Compound & System & Method & Remark & ε(+6/+2) above the valence band of orthorhombic-phase Hf$_{0.5}$Zr$_{0.5}$O$_{2}$ [eV] \\
\hline
an O vacancy with added S near the interface of orthorhombic Hf0.5Zr0.5O2(100) on amorphous SiO2 & 0.7 Å into the orthorhombic Hf0.5Zr0.5O2 from interface 1 & TASK & one site in one model; the defect moves or rebonds away from this site; includes a wider rearrangement of the stack; the same calculation in HSE06 missed its lab check & 1.34 \\